{"compound": "bare RuAl(110) surface", "system": "surface Al atom (bonded to 6 Ru and 4 Al, and to Al of the adsorbate; 0.1 Å below the adsorbate-free surface's top heavy atom) beside intact adsorbed AlEt3, surface coverage 1.00 nm⁻²", "method": "r²SCAN on r²SCAN+rVV10 geometries", "Bader atomic charge q(Al) in the electronic ground state [e]": 1.78, "Al Bader charge (core-hole state, incl. hole charge) [e]": 0.17}